| Compound | Space group | Theory | Remark | Result |
|---|---|---|---|---|
| Mo3Rb2CsF12 | R-3m | r2SCAN+U | - | E above hull 28 meV atom⁻¹; crystal density 4.01 g/cm3 |
| Al2FeO4 | Imma | r2SCAN+U | - | Bader partial charge averaged over Fe sites 1.44 e; Bader partial charge averaged over Al sites 2.57 e; Bader partial charge averaged over O sites -1.65 e |
| Au3SrSi | I4mm | r2SCAN meta-GGA | - | formation energy per atom -0.59 eV/atom |
| HfNF | P21/c | r2SCAN meta-GGA | - | EFG V_zz (Hf) 28.1 ×10²¹ V/m²; electric field gradient asymmetry η at the hafnium nucleus 0.56; size of the Hf NMR quadrupolar coupling C_Q 2286 MHz; frequency of the uppermost Hf NQR line 474 MHz; EFG V_zz (N) 0.52 ×10²¹ V/m²; electric field gradient asymmetry η at the nitrogen nucleus 0.86 |
| Y8BTe3Se3 | R-3m | r2SCAN+rVV10 | - | unscreened plasma energy of the conduction electrons 2.33 eV; lowest bare plasma energy over all polarisations 1.78 eV; position of the lowest plasmon resonance 15.66 eV; plasmonic FOM (−Re ε/Im ε) at 633 nm 0.05; absorptance averaged over the solar spectrum in the opaque limit 58 %; fraction of daylight transmitted by a 10-nm-thick film 54 % |
| In3YCa2 | P4/mmm | r2SCAN meta-GGA | - | volume per atom 27.6 Å³ per atom |
| Na2BaSnO4 | I-42m | r2SCAN meta-GGA | - | electron band mass 0.42 m₀ |
| PuCeLi2Se4 | P2/m | r2SCAN meta-GGA | - | nearest-neighbour Li–Se distance 2.88 angstrom; nearest-neighbour Pu–Se distance 2.93 angstrom; nearest-neighbour Ce–Se distance 2.96 angstrom |
| La8Si3Te4S | R-3m | r2SCAN+rVV10 | metallic, and in good metals electrons carry most of the heat | B/G ratio 1.74; longitudinal speed of sound 4.35 km s⁻¹; transverse elastic wave velocity v_t 2.48 km s⁻¹; v_m 2.76 km s⁻¹; T_Debye 260 K; lower limit of lattice thermal conductivity 0.52 W/m·K |
| CrZnCa2N4 | Pmn21 | r2SCAN meta-GGA | - | electron density-of-states effective mass 1.8 m₀; N_C (300 K) 6e+19 cm⁻³; splitting between the lowest and second-lowest conduction bands 0.94 eV; effective hole mass 2.6 m₀; density-of-states mass m_d* for holes 4.1 m₀; effective density of states for holes at T = 300 K 2.1e+20 cm⁻³ |
| Ba3Pt2Zn9 | Immm | r2SCAN meta-GGA | - | plasma frequency ω_p 3.96 eV; r.m.s. Fermi speed 5.25 ×10⁵ m/s; resistivity–mean free path product (ρλ) 18.0 ×10⁻¹⁶ Ω m²; lowest plasma frequency ω_p 2.83 eV; highest plasma frequency ω_p in any direction 4.70 eV; best-axis ρλ 14.5 ×10⁻¹⁶ Ω m² |
| La3Zn2Sb3O14 | R-3m | r2SCAN meta-GGA | - | mean La Bader volume 17.8 Å³; mean Zn Bader volume 10.1 Å³; mean Sb Bader volume 9.0 Å³; mean O Bader volume 13.4 Å³ |